Nb2 O10 Ta1 V1 (#8), at a pressure of 5 GPa
functional: vdW-DF-cx
remark: doubtful: the cells may differ in a second way, such as a distortion that only some of them made, so their differences needn't come from the stated change
hole mass (harmonic mean over directions): 2.024 m_e